First-principles data

formula & space group & method & states at the Fermi level [per eV per atom] \\
\hline
Fe3Co4 & R-3m & r²SCAN & 0.46 \\
TaRh4In3 & P4/mmm & r²SCAN & 0.53 \\
PdAu$_2$Te$_4$ & Imma & r²SCAN+rVV10 & 0.52 \\
Y$_3$Mg$_2$Ga & P-3m1 & r²SCAN & 0.81 \\
La$_6$P$_2$N & P2$_1$/c & r²SCAN+rVV10 & 0.72 \\
Sr$_3$Ag$_7$In$_2$ & R-3m & r²SCAN & 0.52 \\
HfZr$_5$ & P-62m & r²SCAN & 0.75 \\
SrPd$_3$S$_4$ & Pm-3n & r²SCAN & 0.056 \\